Calculated properties

## Co<sub>2</sub>InSb (P2<sub>1</sub>)
GGA-PBEsol results
magnetic moment: 0.4 μB per atom

## ordered Sc<sub>0.4</sub>In<sub>0.2</sub>Al<sub>0.4</sub>N (R-3m), uniaxial strain ∥ [0001]: +1%
GGA-PBEsol results
lattice constant a: 3.084 Å
lattice constant c: 37.93 Å
density: 5.242 g/cm³
mean distance to the nearest neighbour: 2.162 Å
shortest distance from Sc to its first shell of neighbours: 2.194 Å
longest distance from Sc to its first shell of neighbours: 2.219 Å

## AuCuSn<sub>2</sub> (Pmma)
DFT-LDA results
remark: without LO-TO splitting
highest zone-center phonon: 226 cm⁻¹

## TaNb2C3 (Immm)
DFT-LDA results
density of states within about 0.2 eV of the Fermi level: 0.325 states/eV per atom

## HfMg (P-6m2)
WC results
volume: 21 Å³ per atom

## Sr<sub>2</sub>TiRuO<sub>6</sub> (I4/m)
GGA-PBEsol results
remark: doubtful
spin polarisation near the Fermi level: -49.87 %

## GST124 (GeSb<sub>2</sub>Te<sub>4</sub>) (I-4m2)
SevenNet-0 (machine-learned potential) results
volume: 33 Å³ per atom

## NaYC<sub>2</sub>O<sub>6</sub> (C2)
MACE-MPA-0 (machine-learned potential) results
volume: 13 Å³ per atom

## ordered Mg<sub>0.5</sub>Cd<sub>0.5</sub>CuO<sub>2</sub> (Pm), ordering with Pm symmetry, 62% of pairs unlike
GGA-PBEsol results
volume: 12 Å³ per atom

## ordered Sr<sub>0.5</sub>Ba<sub>0.5</sub>TiO<sub>3</sub> (P4/mmm), under biaxial strain of +1% in the (001) plane
GGA-PBEsol results
energy relative to the unstrained cell: 2.727 meV/atom
mean in-plane stress, positive in tension: 3.542 GPa

## Pb2ZrTiO6 (P4mm), +2% uniaxial strain along [100]
GGA-PBE results
remark: doubtful
hole mass (harmonic mean over directions): 0.562 m_e

## Ga3AlAs4 (P3m1), at 1 GPa
GGA-PBE results
hole mass (harmonic mean over directions): 0.105 m_e